The (100) surface of Li2GeO3 [Cmc21] (14.4 Å film) was studied in RPBE (remark: doubtful: it includes the strain energy of another functional's geometry), where its surface energy σ equals 0.45 J/m². Within revPBE+D3(BJ), In6C3Te2S [Cm] is found to have an excess enthalpy over a mechanical mixture of R3m In2CTe and R3m In2CS of 4.194 meV per atom.